We ran DFT-r2SCAN on Mn4Al (No. 92) and found that its volume is 13.7 Å³/atom.